Within r2SCAN on r2SCAN+rVV10 geometries, a C atom (bonded to 2 O, and to O and Hf of the surface) of intact adsorbed CO2 on bare monoclinic HfO2(001) (coverage 0.95 per nm²) (remark: the surface is metastable, as it has a lower form) is found to have an initial-state Bader charge of C (no core hole) of 2.29 e.
The band of the Zr-O stretch of O bonded to Hf and Zr (mixed with the Hf-O stretch of O bonded to Hf and Zr; one mode per cell) at the reacting site after the step Hf-O-H* + ZrCl4 → Hf-O-ZrCl3* + HCl (earlier: HfCl4 binds at O-H and loses Cl as HCl, then H2O replaces the grafted group's Cl with OH, releasing HCl (three times)) on α-cristobalite SiO2(101) with 4.9 single silanols per nm² (1.6 nm² cell) was studied in r2SCAN+rVV10 (remark: not checked against measurements; the product may have lower forms; less sure, as it couples to atoms that were held), where its absolute IR intensity A per cell (E-field perpendicular to the surface) equals 21 km/mol.